First-principles data

HSE06 + Boltzmann transport with a constant mean free path gives PtGe2 (Pnnm) (r2SCAN structure, axes c < a < b) (remark: not checked against measurements) a transverse orbital magnetoresistance Δρ/ρ at Bλ = 100 T nm (averaged over three axes) of 1.8 %, a transverse orbital magnetoresistance Δρ/ρ at Bλ = 1000 T nm (averaged over three axes) of 55 %, an orbital magnetoresistance with field parallel to current (average of three axes, B times mean free path = 100 T nm) of 0.64 % and an orbital magnetoresistance with field parallel to current (average of three axes, B times mean free path = 1000 T nm) of 16 %.

HISS gives an interstitially incorporated O2 molecule in amorphous-phase In2O3 (void-adjacent site where it sits as triplet O2 in charge state 0, one O not bonded to any metal, the other bonded to In at 2.62 Å) (remark: a learned potential made the glass; not checked against measurements, and a related check on crystals missed; one site in one model) an effective electron–electron correlation energy U of -0.67 eV.

scalar-relativistic ωB97M-V gives a pair of neutral Ca and Xe atoms in vacuum (lowest-lying state found, measured from the free-atom dissociation limit) (remark: not checked against measurements) an E_int at R = 2 Å of 7.949 eV, an E_int at R = 2.2 Å of 4.324 eV, an E_int at R = 2.4 Å of 2.408 eV, an E_int at R = 2.6 Å of 1.398 eV, an E_int at R = 2.8 Å of 0.854 eV and an E_int at R = 3 Å of 0.543 eV.

PBE0-D3(BJ) on r2SCAN+rVV10 geometries gives the reaction Hf-O + H2O → Hf-OH + H-O of one molecule with one Hf-O bond in a-HfSiO4 (for cleavage of one typical Hf–O bond of length 1.98 Å, Hf center bound to 6 O, departing O bound to 1 Si and 1 Hf, Hf–O–Si angle 134°) (remark: not checked against measurements; a learned potential made the glass; other bonds change too; the search is unsure in glasses with a metal) a ΔE(free molecule + empty glass → pre-reaction complex) of -1.12 eV.

rev-vdW-DF2 predicts that Ta(CH3)3Cl* on Si-terminated TaSi2(10-12) (remark: some starts fell apart, so it may be short-lived) has a closest Ta(ads)–Si(surf) contact of 2.72 Å, a shortest tantalum-tantalum bond from adsorbate to surface of 3.14 Å, a closest C(ads)–Ta(surf) contact of 2.51 Å, a closest H(ads)–Ta(surf) contact of 2.08 Å, a closest Cl(ads)–Si(surf) contact of 2.19 Å and a r_max(Ta–C), adsorbate-internal bonds of 2.28 Å.

HSE06 hybrid DFT gives interstitial C in 4H-SiC (P63mc) (in its lowest form at each charge) (remark: not checked against measurements) a change in defect formation energy at -1.5% volumetric strain under hydrostatic deformation, charge state +2, Fermi level at the VBM of 244 meV, a change in defect formation energy at +1.5% volumetric strain under hydrostatic deformation, charge state +2, Fermi level at the VBM of -237 meV, a ΔE_form (-2% biaxial strain, (001) plane, q = +2, E_F at VBM) of 747 meV, a ΔE_form (+2% biaxial strain, (001) plane, q = +2, E_F at VBM) of -455 meV, a formation energy at -1% strain under [100] uniaxial stress relative to the unstrained crystal, charge state +2, energetically most favourable orientation, Fermi level at the valence band maximum of 210 meV and a formation energy at +1% strain under [100] uniaxial stress relative to the unstrained crystal, charge state +2, energetically most favourable orientation, Fermi level at the valence band maximum of -80 meV.

DFT (PBEsol) predicts that monoclinic ZrO2 of space group P21/c doped with Y (6.25% of cation sites) and Ce (3.12% of cation sites), compensated by vacancies on 1.56% of O sites (0 GPa, Zr29Y2CeO63 quasirandom supercell, single configuration) (remark: not checked against measurements) has an energy relative to the polar o-phase (Pca2_1) of -31.9 meV per formula unit.

HSE06 hybrid DFT gives C on N's site next to interstitial H in wurtzite AlN (P63mc) (in its lowest form at each charge) (remark: not checked against measurements) a lowest eigenvalue of the elastic dipole tensor in charge state 0 (positive for lattice expansion) of 2.6 eV, a second-largest principal component of the elastic dipole tensor for charge state 0 (positive if the defect expands the lattice) of 8.1 eV and a largest eigenvalue of the defect force-dipole tensor at charge 0 (positive when the defect expands the lattice) of 8.2 eV.